Y2Sc4AlInN8 (P-1) by MACE-MPA-0 (machine-learned potential) -> bulk modulus 176 GPa
zincblende germanium carbide (F-43m) by PBEsol -> bulk modulus 185 GPa
hexagonal SnMn6YGe5 (P-6m2) by MACE-MPA-0 (machine-learned potential) -> bulk modulus 103 GPa
orthorhombic InAlMgS4 (Imma) by PBE -> bulk modulus 71 GPa
rhombohedral AlIn4P5 (R3m) by PBE+D4 -> bulk modulus 69 GPa
Sn4S5Se3 (R3m) by PBE -> bulk modulus 34 GPa
monoclinic Sn2TiSi3O12 (P2) by rigid-ion Morse (force field) -> bulk modulus 13 GPa
orthorhombic InSc5Y2N8 (Cmmm) by PBEsol -> bulk modulus 195 GPa
cubic K8SeS3 (Pm-3m) by PET-OMat-S+D3(BJ) (machine-learned potential) -> bulk modulus 19 GPa
monoclinic Mg2BaN2 (P2/m) by PET-OMAD-S (machine-learned potential) -> bulk modulus 64 GPa
orthorhombic Si3Ge2C3 (Fmm2) by GFN1-xTB (tight binding) -> bulk modulus 143 GPa
hexagonal Ga2AlMn6MgAs3 (P-6m2) by PET-OMat-S (machine-learned potential) -> bulk modulus 116 GPa
Co2CrFe3O8 (R-3m) by rigid-ion Morse (force field) (remark: not the ground state) -> bulk modulus 179 GPa
tetragonal Si3Ge (P-4m2) by WC -> bulk modulus 88 GPa
orthorhombic InSc5N6 (Cmmm) by MACE-MPA-0 (machine-learned potential) -> bulk modulus 187 GPa
orthorhombic niobium pentoxide (Pbam) by MACE-MPA-0 (machine-learned potential) -> bulk modulus 37 GPa
tetragonal Mo2W5 (I4/mmm) by SevenNet-l3i5 (machine-learned potential) -> bulk modulus 304 GPa
triclinic GaIn2Al3N6 (P1) by PBE -> bulk modulus 165 GPa
ScVB2 (Pmn21) by PET-OMAD-S (machine-learned potential) -> bulk modulus 176 GPa
Na2BaMgN2O8 (P-3) by MACE-MPA-0+D3(BJ) (machine-learned potential) -> bulk modulus 66 GPa
CuAu-ordered AlGaAs2 (P-4m2) by LDA -> bulk modulus 76 GPa
monoclinic Al2NiCo (P21) by MACE-MPA-0 (machine-learned potential) -> bulk modulus 156 GPa
Cd2ZnTe3 (C2) by PET-MAD-S 1.6+D3(BJ) (machine-learned potential) -> bulk modulus 43 GPa
Hf2Zr2Si4SeS3 (I4mm) by PET-OMAD-S (machine-learned potential) -> bulk modulus 130 GPa